At the OFR2 level, AlGaBi2S4 [C2/m] (remark: doubtful: it includes the strain energy of another functional's geometry) shows an energy of mixing from AlBiS2 and GaBiS2 in the C2/c structure of 1.030 meV/atom.